Calculated properties

| formula | space group | system | method | result | observed |
|---|---|---|---|---|---|
| ZnCdSSe(11-20) surface | R3m, no. 160 | film 12.0 angstroms in thickness | DFT (PBEsol) | CBM depth below vacuum 4.2 eV | - |
| Cu(001) surface | - | film 10.7 angstroms in thickness | DFT (PBEsol) | surface energy σ 1.8 J/m2 | Cu (Fm-3m): mean surface energy = 1.67 J/m² (near melting point) |